Compound & Case & Method & Partial charge of the reacting Mo atom at the transition state from Bader analysis [e] & Partial charge of the reacting C atom at the transition state from Bader analysis [e] & Partial charge of the reacting H atom at the transition state from Bader analysis [e] \\
\hline
bare Mo(110) & reaction pyridine → C5H4N* + H* (by C-H scission), 1.12 nm² cell & r2SCAN+rVV10 & 0.30 & 0.03 & -0.15 \\